Computed values

CdCl2-type cadmium(II) bromide in R-3m, two-dimensional structure, N = 2 layers
functional: HSE06@PBE
ionization potential: 7.97 eV